Simulation summary

1. gas-phase protolysis Pt(CH3)2(cod) + PH3 → Pt(CH3)(PH2)(cod) + CH4, cod: 1,5-cyclooctadiene: ωB97M-V//ωB97X-D3(BJ) Eckart tunneling correction factor for the highest transition state at 100 °C 1.7, Eckart tunneling correction factor for the highest transition state at 200 °C 1.4, Eckart tunneling correction factor for the highest transition state at 300 °C 1.2, Eckart tunneling correction factor for the highest transition state at 400 °C 1.2
2. AlSb, Sb vacancy, charge state +1, free-carrier scattering neglected: PBEsol (partly with r2SCAN force constants) + T-matrix and Boltzmann transport (remark: the same calculation in r2SCAN missed its lab check on dopants that give free carriers; the defect's scattering is probably a little low; a lower structure may have been missed; this charge state may not be the stable one; rough, as an atom is too loosely held to be harmonic) defect density threshold for 10% suppression of κph at T = 300 K 1.2e+18 cm⁻³, defect density threshold for 50% suppression of κph at T = 300 K 2e+19 cm⁻³
3. hydroxylated wurtzite ZnO(0001), with 5.6 bridging OH per nm², F atom (bonded to B) of intact adsorbed BF3, coverage 0.92 per nm²: HSE06 ΔSCF on r2SCAN+rVV10 geometries (remark: its lab check passed, but had no case like this; the slab has an unscreened polarization field; the slab's own field lowers the top's lines by roughly 0.2 eV against the substrate's; a bond of the surface opens) F 1s binding energy (referenced to the vacuum level of the adsorbate-free surface, calibrated to one measured line) 689.13 eV
4. Ru(0001)-(2×2) with 0.25 ML of O in hcp sites, Si atom (in C8H20N2Si; bonded to 2 N, and to O and 2 Ru of the surface) of reacted SiH2(NEt2)2 (split into C8H20N2Si (on O and Ru) and 2 × H (on Ru)), surface concentration Γ = 0.57 nm⁻²: r2SCAN on r2SCAN+rVV10 geometries (remark: other products may be lower) ground-state Bader charge of Si 2.54 e, Q_Bader of Si (final state, incl. core-hole charge) 2.12 e, ΔN_Bader of the adsorbate (core-hole state minus ground state, overestimates charge transfer) 1.12
5. amorphous gallium zinc oxide with an atomic Ga:Zn ratio of 1:5, Zn atom (bonded to 5 O; 3.25 Å from the defect) at interstitial H (charge -1; as H on metal; nearest metals Zn at 1.7 Å, Zn at 1.8 Å, Zn at 2.9 Å, Zn at 3.0 Å and Ga at 3.1 Å): r2SCAN (remark: such values missed their lab check; a learned potential made the glass; usually not the lowest form at this charge) ⁶⁷Zn quadrupole coupling constant (C_Q) 20.2 MHz, electric-field-gradient (EFG) asymmetry η 0.62
6. MoP [No. 187], boron trapped by the molybdenum vacancy: RPBE on rescaled r2SCAN geometries (remark: not checked against measurements) log₁₀(N_vac/N_host) for a trapped B fraction of 0.5 at T = 100 °C -11.3, log₁₀(N_vac/N_host) for a trapped B fraction of 0.5 at T = 400 °C -6.8, log₁₀(N_vac/N_host) for a trapped B fraction of 0.5 at T = 800 °C -4.6
7. α-Al2O3 [R-3c], C on Al's site next to Y on Al's site, charge +2, spin 1/2, about C1 symmetry, nucleus: O with 4 Al at 1.88 to 2.05 Å, 2.34 Å from the atom with the most spin: HSE06 Fermi contact hyperfine coupling a_iso of ¹⁷O -37.1 MHz, electron–nuclear dipolar coupling constant T for ¹⁷O (A∥ = A_iso + 2T) -38.8 MHz, eQV_zz/h at the ¹⁷O nucleus -1.95 MHz, EFG asymmetry (Vxx − Vyy)/Vzz 0.57, integrated spin magnetization in the atom's Voronoi volume 0.226 electrons, atomic s spin population ρs (PAW sphere) 0.006 electrons
8. GaAs, complex formed by a H interstitial defect and O replacing As, charge +1, spin 1/2, about Cs symmetry, nucleus: O with 1 H at 0.99 Å and 2 Ga at 2.02 to 2.03 Å, part of the defect, 3.24 Å from the atom with the most spin: PBEsol on HSE06 geometries (remark: this charge is never the stable one) Fermi contact hyperfine coupling a_iso of ¹⁷O -96.0 MHz, electron–nuclear dipolar coupling constant T for ¹⁷O (A∥ = A_iso + 2T) -7.60 MHz, eQV_zz/h at the ¹⁷O nucleus 6.63 MHz, integrated spin magnetization in the atom's Voronoi volume 0.053 electrons
9. amorphous indium gallium zinc oxide with an atomic ratio of In:Ga:Zn = 1:1:4, O atom (bonded to 1 Ga and 3 Zn at 1.83 to 2.32 Å), defect-free quenched configuration #5: HSE06 on r2SCAN geometries (remark: such values missed their lab check; a learned potential made the glass) electric quadrupole coupling constant C_Q of the O-17 nucleus -2.79 MHz
10. TiAlN2 [No. 141], interstitial He diffusion, fast axis [001], p(He) = 1 bar, dilute-limit approximation, compound formation neglected: RPBE + harmonic transition-state theory on rescaled r2SCAN geometries and vibrations (remark: not checked against measurements) log10 P (permeability in atoms/m/s, T = 100 °C) -58.1, log10 P (permeability in atoms/m/s, T = 400 °C) -25.1, log10 P (permeability in atoms/m/s, T = 800 °C) -9.8
11. bare GaN(10-10), ordered monolayer of the phosphonic acid C8H19O3P (R-PO(OH)2 → RPO3H* + H*, R = octyl, H* on a surface anion), 3.04 molecules per nm², 1 per cell: rev-vdW-DF2 (remark: this kind of calculation missed its lab check; such tilts were far too large; protons moved, so the layer isn't quite the equation's product) tilt angle of the tails relative to the surface normal 59 deg
12. rutile (TiO2), O vacancy, charge 0, spin 1, about C1 symmetry, nucleus: Ti with 6 O at 1.98 to 2.05 Å, 7.52 Å from the atom with the most spin: r2SCAN on HSE06 geometries (remark: hardly checked against measurements for such a metal; much of the isotropic part may be the PAW potential's error; the orbital term is left out, and may be large; in a test radical the isotropic part was over 25% off the all-electron value) isotropic part of the ⁴⁷Ti hyperfine tensor 4.95 MHz
13. tungstenite (WS2) [No. 194], complex formed by a W vacancy and C replacing S, 2H polytype, at the measured lattice, charge -2, C1 symmetry, local vibrational mode: the 3rd highest of 4: r2SCAN fraction of the mode's kinetic energy localized on the defect's C atom 0.90, kinetic energy fraction of the mode localized on a W neighbor at 2.13 Å from the defect C 0.05, angle of the mode eigenvector to the crystallographic c axis at the defect's carbon atom 86 deg
14. rhombohedral BaTiO3, B replacing O: HSE06 (remark: not converged with the cell's size; a charge may not be stable; the carriers may be the host's own; the host's gap is unsure) charge-state transition level (2−/3−) under the CBM 0.32 eV
15. NbSi2 [No. 180], C40-type, sheared along [01-10] on the (0001) plane, remaining stresses relaxed to zero: r2SCAN interatomic distance of the Si-Si neighbours stretched most by the load at 22.8% strain in shear 2.896 angstrom, interatomic distance of the Si-Si neighbours stretched most by the load at 24.5% strain in shear 2.970 angstrom
16. Mg at the coincidence interface of Cu(111) with two sheets of 2H-MoS2, solute occupying the most compressed Cu site, one per 1.04 nm², surface cells matched 19:12, rotated by 6.6°, MoS2 strained -0.2% and -0.2%: r2SCAN+rVV10 (remark: not checked against measurements; an idealized interface, with no sites tried inside the MoS2) segregation energy relative to a substitutional site in bulk Cu (negative = favorable segregation) 0.05 eV
17. Al substituting for Si at the coincidence interface of tetragonal MoSi2(110) with bcc Ta(110), one solute atom per 1.06 nm², matched at 3:7 surface cells, rotated by 24.7°, Ta strained by 1.4% and -3.1%: r2SCAN (remark: not checked against measurements; an idealized interface, with no sites tried inside the Ta) min E_seg vs. substitutional solute in bulk MoSi2 (E_seg < 0: segregation favored) 0.16 eV
18. β-Ga2O3 [C2/m], Be on Ga's site next to Cl on O's site, charge +1, spin 1/2, on the Ga site with 4 O at a mean 1.84 Å and the O site with 3 Ga at a mean 1.91 Å, about C1 symmetry, nucleus: Ga with 4 O at 1.81 to 1.89 Å, 3.16 Å from the atom with the most spin: PBEsol on HSE06 geometries ⁶⁹Ga nuclear quadrupole coupling eQV_zz/h 23.6 MHz, integrated spin magnetization in the atom's Voronoi volume -0.002 electrons
19. Ge(100)-(2×1), with one Cl on each dimer atom, surface Ge atom (bonded to 2 Ge, and to 2 O of the adsorbate; 3.6 Å below the adsorbate-free surface's top heavy atom) beside reacted RuO4 (inserted into a surface bond), coverage 0.78 per nm²: r2SCAN on r2SCAN+rVV10 geometries (remark: other products may be lower) ground-state Bader charge of Ge 1.04 e, Q_Bader of Ge (final state, incl. core-hole charge) 0.97 e
20. IrO3 adsorbed on Ir(100): RPBE//rev-vdW-DF2 (remark: the same calculation in rev-vdW-DF2 missed its lab check; some starts fell apart, so it may be short-lived) E_ads (negative if bound) -2.46 eV, formation energy relative to Ir(s), H2O(g) and H2(g) 3.52 eV
21. third transition structure of water cleaving the Si-O bond of Si(OSiH3)2(OH)-OH (SiO2 cluster model) in aqueous solution, 3 further explicit waters, in pure water, associative path; at this point: H transfer: B3LYP-D4/C-PCM Si–O distance to the leaving group 1.747 angstrom, absolute value of the imaginary frequency 448 cm-1
22. hydroxylated m-HfO2(-111) (2.3 terminal OH and 2.3 μ-OH per nm²), band of the bend of OH bonded to two Hf (the highest in wavenumber of 4 such; one mode per cell) at the reacting site after the step O-H* + RuCp2 → O-Ru(C5H5)* + CpH, supercell cross-section 1.3 nm²: rev-vdW-DF2 (remark: such values missed their lab check in r2SCAN+rVV10; the product may have lower forms) vibrational frequency in the harmonic approximation 1052 cm-1
23. (0001) LaF3, ligand transfer F* + Al(CH3)3 → CH3* + AlF(CH3)2, which hands CH3 to a top La atom (originally bonded to 9 F; already with 1 CH3 in place of as many F), 1.33 nm^2 surface supercell: transition-state theory on rev-vdW-DF2//r2SCAN+rVV10 (remark: r2SCAN+rVV10 missed its lab check on barriers; a higher saddle may lie on the way; a lower path may exist; the products lie above the transition state) log10 of the rate per vacant site in s⁻¹ for barrier crossing from the gas phase, 1 Torr and 150 °C -6.6, log10 of the rate per vacant site in s⁻¹ for barrier crossing from the gas phase, 1 Torr and 250 °C -5.5, log10 of the rate per vacant site in s⁻¹ for barrier crossing from the gas phase, 1 Torr and 350 °C -4.8, log10 of the surface reaction rate constant in s⁻¹ at 150 °C, from the adsorbed state -5.9, log10 of the surface reaction rate constant in s⁻¹ at 250 °C, from the adsorbed state -2.3, log10 of the surface reaction rate constant in s⁻¹ at 350 °C, from the adsorbed state 0.2
24. the reaction Al(C2H5)3* → Al(C2H5)2* + C2H5* on Al-terminated RuAl(100) precovered with 7.4 CO per nm², 1.07 nm² cell: r2SCAN+rVV10//rev-vdW-DF2 (remark: the same calculation in rev-vdW-DF2 missed its lab check on clean surfaces' barriers; the barrier may be too high, as the path starts above the reactants' lowest state; the surface itself rearranges; the layer rearranges into a higher form than its reference, and a lower one may exist; an earlier saddle may be higher; it binds differently on the clean surface) change in transition-state energy from the clean surface, with both energies relative to the gas 0.10 eV
25. AlN, complex formed by Sc replacing Al and Li replacing Al, charge -2, atom: N with 2 Al at 1.80 Å, 1 Sc at 1.96 Å and 1 Li at 2.05 Å, 2.0 Å from the defect: r2SCAN ground-state Bader charge of N -2.15 e, N Bader charge variation ΔQ with respect to the perfect lattice 0.25 e
26. V_O defect in the interface region of a-La2O3 on a-SiO2, distance to interface 2 = 0.8 Å, in a-La2O3, nearest neighbors 3 × La, 1 × Si: TASK (remark: one site in one model; the defect moves or rebonds away from this site; a nearby site is lower; a lower state of another sort isn't counted; not converged with the cell's size; a lower structure may be missing; the same calculation in HSE06 missed its lab check) Fermi level above the amorphous La2O3 VBM at which charge states +2 and +1 have equal formation energy 1.25 eV
27. thermal ALD of TiSi2 on Si-terminated C49-TiSi2(021) (axes a < c < b) using Ti(C6H6)2, SiH4 and H2 dosed in that order, doses: 10 Pa for 2 s then 100 Pa for 10 s then 100 Pa for 10 s, with 5 s purges: a mean-field microkinetic model on RPBE//rev-vdW-DF2 (worse than guessing on published processes) (remark: this model missed its lab check; growth from the precursor alone may be false; the model has no sink for the precursor's carbon, so any that stays limits growth; no growth of TiSi2; that may be false, as this functional puts deposition too far uphill) net Si gain per ALD cycle at a substrate temperature of 100 °C 0.00 atoms/nm², net Ti gain per ALD cycle at a substrate temperature of 100 °C 0.00 atoms/nm², net Si gain per ALD cycle at a substrate temperature of 200 °C 0.00 atoms/nm², net Ti gain per ALD cycle at a substrate temperature of 200 °C 0.00 atoms/nm², net Si gain per ALD cycle at a substrate temperature of 300 °C 0.017 atoms/nm², net Ti gain per ALD cycle at a substrate temperature of 300 °C 0.00 atoms/nm²
28. clean rutile SnO2(110), ordered monolayer of the alcohol C8H18O (R-OH → RO* + H*, R = octyl, H* on a surface anion), packing density 4.66 molecules/nm², 2 per supercell: rev-vdW-DF2 (remark: sensitive to the slab's thickness; protons moved, so the layer isn't quite the equation's product) count of tail torsion angles in the gauche state 1 per cell, average number of bonds between adsorbate and surface, Nb 1 per molecule, mean bond length between adsorbate O and surface Sn 2.14 angstrom
29. V2AlC [No. 194], Pd replacing Al: optB86b-vdW on r2SCAN geometries (remark: not checked against measurements) solution energy of Pd relative to bulk Pd and bulk Al 0.19 eV
30. perovskite cell of 8 SrTiO3 units with 4 of its strontium atoms replaced by lead, single SQS realization, relaxed to zero stress then held at constant strain, P42mc symmetry, a ≤ b ≤ c in the pseudocubic frame, monodomain state at 0 K: r2SCAN+rVV10 with PBEsol's Born charges and ε∞ (remark: this method missed its lab check; the cell is polar, so this may be a frozen ferroelectric's response; omits the quantum motion that keeps real SrTiO3 non-polar) effective dielectric constant along the b axis over a ±1 MV/cm field range 165, induced polarisation along the b axis at 1 MV/cm 14.49 μC cm⁻², b-axis energy storage density (ESD) at 1 MV/cm 6.82 J/cm³
31. InAlP2 [P-4m2], Sc on In's site: r2SCAN with HSE06 band edges only stable charge state 0.00 e
32. amorphous In-Ga-Zn oxide (In:Ga:Zn = 2:1:2), O atom (bonded to 1 In, 1 Ga and 2 Zn; 2.74 Å from the defect) at an O vacancy (charge 0; the missing O was bonded to 2 In, 1 Ga and 1 Zn; nearest metals Zn at 1.5 Å, Ga at 1.6 Å, In at 2.7 Å, In at 2.7 Å and Zn at 3.2 Å): HSE06 on r2SCAN geometries (remark: such values missed their lab check; a learned potential made the glass) electric quadrupole coupling constant C_Q of the O-17 nucleus -4.41 MHz